DFT results

With r²SCAN+SOC, we obtain for IrCu2Al3 (P4/mmm, No. 123) a D(E) averaged from about 0.4 eV below to about 0.4 eV above EF of 0.300 states/eV per atom.

With WC, we obtain for neutral v_Sc (12-fold site) in Sc5InAl2 (I4/mcm, No. 140) (32-atom host supercell, chemical potentials taken from the elemental phases) (remark: doubtful: it includes the strain energy of another functional's geometry) a defect formation energy of 2.26 eV.

With r²SCAN, we obtain for a slab cut parallel to the (10-10) plane of MgCd2S3 (thickness ≈ 10 Å, indexed as {211} in the underlying cubic cell) an ionization energy of 5.23 eV.

Calculations on Ca8Mg2Rh (C2/m, No. 12) with GGA-PBEsol yield a ΔEf of -0.09 eV atom⁻¹.